Computed values

ZrPd5In4 [P4/mmm] by HSE -> theoretical band gap 0.00 eV